Computed values

r2SCAN+rVV10 shifted to the HSE06 gap predicts that Rb₂Sn₂BiAs in #156 has a refractive index for 589 nm light polarised normal to the c axis of 4.49 and a n (E ∥ c, λ = 589 nm) of 3.21. r2SCAN shifted to the HSE06 gap predicts that CaNb(PO₄)₂ in #12 has a n (λ = 589 nm, E at 19° to c) of 1.77, a n (λ = 589 nm, E at 11° to b) of 1.80 and a refractive index at 589 nm in a direction 21° from the a axis of 1.85. r2SCAN+U shifted to the HSE06 gap gives iron oxyfluoride in #92 a refractive index for 589 nm light polarised normal to the c axis of 2.09 and a n (E ∥ c, λ = 589 nm) of 2.10. r2SCAN+rVV10 shifted to the HSE06 gap predicts that Rb₂BaPb₂S₄ in #12 has a n (λ = 589 nm, E at 56° to c) of 2.50, a refractive index at 589 nm in a direction 27° from the a axis of 2.67 and a refractive index at 589 nm for light polarized along b of 2.84.